First-principles data

optB86b-vdW on r²SCAN geometries predicts that Mg diffusion by exchange with a vacancy in orthorhombic Ni2 Si1 in Pnma, #62 (replacing nickel, paired with a nickel vacancy, b the shortest and c the longest axis) (remark: the same calculation in r2SCAN missed its lab check) has a diffusion activation energy at constant vacancy concentration of 1.21 eV.
r2SCAN gives Ca diffusion by exchange with a vacancy in hexagonal B2 Zr1 in P6/mmm, #191 (substituting for Zr, as a complex with a vacant Zr site) (remark: this method missed its lab check; may not be converged with the cell's size) a diffusion activation energy at constant vacancy concentration of 6.00 eV.
r2SCAN predicts that Pd migration by the vacancy mechanism in Ti3SiC2 in P63/mmc (on Si's site, paired with a vacancy of Si) (remark: this method missed its lab check) has a diffusion activation energy at constant vacancy concentration of 0.73 eV.
optB86b-vdW on r²SCAN geometries predicts that In diffusion by exchange with a vacancy in hexagonal N1 Ta1 in P-6m2, #187 (substituting for N, as a complex with a vacant N site) (remark: the same calculation in r2SCAN missed its lab check; may not be converged with the cell's size; a structure wasn't relaxed in its final electronic state) has a diffusion activation energy at constant vacancy concentration of 2.98 eV.
PBEsol on r²SCAN geometries gives Rh diffusion by exchange with a vacancy in cubic Hf1 N1 in Fm-3m, #225 (substituting for N, as a complex with a vacant N site) (remark: the same calculation in r2SCAN missed its lab check) a diffusion activation energy at constant vacancy concentration of 3.30 eV.
RPBE on r²SCAN geometries predicts that Ni diffusion by exchange with a vacancy in orthorhombic Si2 Zr1 in Cmcm, #63 (Si-site substitution with a V_Si partner, c < a < b setting) (remark: the same calculation in r2SCAN missed its lab check) has a diffusion activation energy at constant vacancy concentration of 1.23 eV.
r2SCAN predicts that Na diffusion by exchange with a vacancy in cubic Al1 Os1 in Pm-3m, #221 (substituting for Al, as a complex with a vacant Al site) (remark: this method missed its lab check; a lower, disordered structure isn't counted) has a diffusion activation energy at constant vacancy concentration of 2.93 eV.
optB86b-vdW on r²SCAN geometries gives Ta diffusion by exchange with a vacancy in hexagonal Al1 N1 Ti2 in P6_3/mmc, #194 (substituting for Al, as a complex with a vacant Al site) (remark: the same calculation in r2SCAN missed its lab check) a diffusion activation energy at constant vacancy concentration of 0.86 eV.
RPBE on r²SCAN geometries predicts that Bi diffusion by exchange with a vacancy in cubic Ni3 Si1 in Pm-3m, #221 (from substitutional Bi on the Ni sublattice plus an Ni vacancy, the most stable pair having Bi on an Si site) (remark: the same calculation in r2SCAN missed its lab check; an upper bound) has a diffusion activation energy at constant vacancy concentration of 0.47 eV.
PBEsol on r²SCAN geometries predicts that Re diffusion by exchange with a vacancy in tetragonal N3 Nb4 in I4/mmm, #139 (substituting for Nb, as a complex with a vacant Nb site) (remark: the same calculation in r2SCAN missed its lab check) has a diffusion activation energy at constant vacancy concentration of 3.47 eV.
PBEsol on r²SCAN geometries predicts that La diffusion by exchange with a vacancy in hexagonal C1 Mo1 in P-6m2, #187 (substituting for Mo, as a complex with a vacant Mo site) (remark: the same calculation in r2SCAN missed its lab check) has a diffusion activation energy at constant vacancy concentration of 1.77 eV.
RPBE on r²SCAN geometries gives Os diffusion by exchange with a vacancy in hexagonal B2 Ti1 in P6/mmm, #191 (substituting for Ti, as a complex with a vacant Ti site) (remark: the same calculation in r2SCAN missed its lab check; may not be converged with the cell's size) a diffusion activation energy at constant vacancy concentration of 4.76 eV.
PBEsol on r²SCAN geometries gives Ca diffusion by exchange with a vacancy in cubic Al1 Sc1 in Pm-3m, #221 (from substitutional Ca on the Al sublattice plus an Al vacancy, the most stable pair having Ca on an Sc site) (remark: the same calculation in r2SCAN missed its lab check; the whole cell distorts, so it may depend on the cell's size; an upper bound) a diffusion activation energy at constant vacancy concentration of 2.60 eV.
PBEsol on r²SCAN geometries predicts that vanadium diffusion by exchange with a vacancy in tetragonal C1 N1 Ti2 in I4_1/amd, #141 (ordered-alloy cell, substitutional defect at Ti as a complex with a Ti monovacancy) (remark: the same calculation in r2SCAN missed its lab check) has a diffusion activation energy at constant vacancy concentration of 4.27 eV.
r2SCAN predicts that Os diffusion by exchange with a vacancy in trigonal N1 V2 in P-31m, #162 (substituting for V, as a complex with a vacant V site) (remark: this method missed its lab check) has a diffusion activation energy at constant vacancy concentration of 2.40 eV.
RPBE on r²SCAN geometries predicts that In diffusion by exchange with a vacancy in cubic Al2 Au1 in Fm-3m, #225 (substituting for Al, as a complex with a vacant Al site) (remark: the same calculation in r2SCAN missed its lab check) has a diffusion activation energy at constant vacancy concentration of 0.68 eV.
RPBE on r²SCAN geometries predicts that Bi diffusion by exchange with a vacancy in tetragonal Mo1 Si2 in I4/mmm, #139 (substituting for Si, as a complex with a vacant Si site) (remark: the same calculation in r2SCAN missed its lab check; may not be converged with the cell's size) has a diffusion activation energy at constant vacancy concentration of -0.12 eV.
r2SCAN predicts that Au migration by the vacancy mechanism in RhSi in Pnma (on Rh's site, paired with a vacancy of Rh, axes b < a < c) (remark: this method missed its lab check; an upper bound) has a diffusion activation energy at constant vacancy concentration of 2.81 eV.